We ran r²SCAN on an isolated sheet of SnSb2S2Te2 (space group R3m) (1-layer slab) (remark: doubtful) and found that its ionization energy is 4.6 eV.

When the (010) surface of Sb4SeTe5 (space group C2/m) (4.2 Å film) is calculated with r²SCAN, the calculated direct band gap is 1.405 eV.

We ran GGA-PBEsol on a neutral Si vacancy (site 1 of 7) in SnSi7 (space group Cm) (32-atom cell, Si-rich) (remark: doubtful) and found that its formation energy E_f is 2.7 eV.

When Bi2Sb2S3Se3 (space group Pm) is calculated with PBE+D3, the E_f is -0.3 eV/atom.

In the lab, ZnTe (F-43m) shows a surface energy of 0.56 J/m² ((110) face, fracture energy, fracture experiments). We ran GGA-PBEsol on the ZnTe(10-10) surface (space group P63mc) (8.7 Å slab) and found that its γ_surf is 0.6 J m-2.

When a sheet of SnPbSe2 is calculated with r²SCAN, the ionization energy is 4.3 eV.

When a silicon dopant on a nitrogen site in a sheet of BN (on 1 of 16 sublattice sites) is calculated with HSE06@PBE (remark: doubtful), the ionization energy is 6.1 eV.

We ran GFN1-xTB (tight binding) on a nitrogen dopant on a sulfur site (next to 3 Nb) in MoNbS4 (space group P-6m2) (6.25% N-doped, under +3% (0001) epitaxial strain) and found that its density of electronic states g(E) within roughly 0.4 eV on either side of the Fermi level is 0.409 states/eV per atom.

We ran LDA on Ga3N2P (space group P3m1) and found that its density of electronic states g(E) within roughly 0.4 eV on either side of the Fermi level is 0.052 states/eV per atom.

When the W2VN3(010) surface (space group Amm2) (7.1 Å slab) is calculated with r²SCAN+SOC, the density of electronic states g(E) within roughly 0.2 eV on either side of the Fermi level is 0.407 states/eV per atom.

When the (110) surface plane of gallite (GaCuS2) (3.8 Å slab) is calculated with revPBE+U (remark: doubtful: it includes the strain energy of another functional's geometry), the γ_surf is 0.2 J m-2.

We ran GGA-PBEsol on a neutral missing fluorine atom in CrF3 (space group R-3c) (32-atom cell, F-rich growth conditions) and found that its formation energy E_f is 4.7 eV.